* scandium indium nitride Sc6InN7 (C2/m): PBEsol electron effective mass m* 0.35 mₑ
* ordered Mg0.5Zn0.5Sc2O4 (F-43m), -2.4% [001] uniaxial strain: r²SCAN electron effective mass m* 0.63 mₑ
* lithium cobalt niobium oxide Li2Co3NbO8 (P6_3mc), +2.4% strain along the [11-20] axis, no transverse cell relaxation: PBE (remark: doubtful) electron effective mass m* 4.48 mₑ
* GeSi11 (C2): PBE (remark: doubtful) electron effective mass m* 0.27 mₑ
* WMoO4 (Cm), at 3 GPa: r²SCAN (remark: doubtful) electron effective mass m* 0.64 mₑ
* indium aluminum oxide InAlO3 (R32), +1.5% [1-100] uniaxial strain: PBEsol electron effective mass m* 0.26 mₑ
* ordered Sn0.25Ge0.25Si0.5O2 (P1): PBEsol electron effective mass m* 1.01 mₑ
* hafnium platinum sulfide HfPtS4 (P2/m), (100) in-plane biaxial strain of -1.5%: rev-vdW-DF2 electron effective mass m* 0.41 mₑ
* MgTiO3 (C2/m), +3% biaxial strain in the (001) plane: PBEsol electron effective mass m* 4.41 mₑ
* yttrium aluminum nitride YAlN2 (P3m1): PBEsol electron effective mass m* 0.30 mₑ
* ordered PbZr0.5Hf0.5O3 (Pmm2), (001) in-plane biaxial strain of -2%: PBEsol electron effective mass m* 0.32 mₑ
* MnSO4 (Cmcm): PBE electron effective mass m* 1.96 mₑ
* magnesium tin oxide MgSn5O6 (Cm), +1.6% [010] uniaxial strain: PBE (remark: doubtful) electron effective mass m* 0.45 mₑ
* Ga4Al2P3Sb3 (P-4m2): PBE (remark: doubtful: the gap is so narrow that the bands may be inverted) electron effective mass m* 0.05 mₑ
* ordered Sr0.5Ca0.5HfO3 (I-42m): LDA electron effective mass m* 0.87 mₑ
* indium scandium nitride In5ScN6 (Cm): PBEsol electron effective mass m* 0.06 mₑ
* layered lithium niobite, -3.6% [0001] uniaxial strain: LDA electron effective mass m* 1.49 mₑ
* ordered W0.5Mo0.5S2, 2D sheet, +1.5% uniaxial strain along the shortest lattice vector: PBE electron effective mass m* 0.38 mₑ
* ordered Zr1.5Ti0.5O3Se (Pm), at 6 GPa: PBE (remark: doubtful) electron effective mass m* 2.55 mₑ
* aluminum niobate (Cmmm): PBE electron effective mass m* 0.85 mₑ
* Mg3P2 (P-3m1): PBEsol electron effective mass m* 0.33 mₑ
* cesium lithium gallium chloride Cs2LiGaCl6 (R-3m), keeping the Cs2LiScCl6 lattice: PBE electron effective mass m* 0.75 mₑ
* ordered ZnSe0.5Te0.5 (P3m1): PBE electron effective mass m* 0.10 mₑ
* lead zirconium tin oxide Pb2ZrSnO6 (R3m), +1.6% biaxial (0001) strain at constant perpendicular cell length: PBE electron effective mass m* 0.36 mₑ